First-principles data

| Formula | Case | Method | Remark | Polarization switching barrier [meV per formula unit] | ΔE(reversed − initial), same dopant site occupancy [meV per formula unit] | Ps = ΔP/2 along the c axis [μC/cm²] |
|---|---|---|---|---|---|---|
| polar orthorhombic (Pca21) ZrO2 with Si on 3.12% of the cation sites | stress-free, one quasi-random Zr31SiO64 cell, uniform polarization reversal with oxygen crossing the cation planes, through Pbcm | DFT-LDA | not checked against measurements | 138.1 | 0.2 | 71.5 |